r2SCAN molecular dynamics run on Si(111), with one H on each top Si atom, recoil ejection of Si from the surface, kick along the outward normal to the Si atom, which has 4 Si-Si bonds to the surface and lies 2.26 Å below the highest atom, 1.15 nm² cell at 0 K, one trajectory after a recoil of 13.28 eV finished: kinetic energy of the Si along the normal (at 5.74 fs) = 12.02 eV, kinetic energy of the Si along the normal (at 11.88 fs) = 10.29 eV, kinetic energy of the Si along the normal (at 17.35 fs) = 9.23 eV, kinetic energy of the Si along the normal (at 24.35 fs) = 7.81 eV, kinetic energy of the Si along the normal (at 30.72 fs) = 6.54 eV, kinetic energy of the Si along the normal (at 39.22 fs) = 4.93 eV